Simulation summary

HSE06 + spin-orbit coupling gives hole transport in trigonal GaGeAsS in #156 a thermopower S with 1e+18 carriers/cm³ at 300 K of 443 μV/K, a thermopower S with 1e+19 carriers/cm³ at 300 K of 250 μV/K, a thermopower S with 1e+20 carriers/cm³ at 300 K of 91 μV/K and a thermopower S with 1e+21 carriers/cm³ at 300 K of 26 μV/K.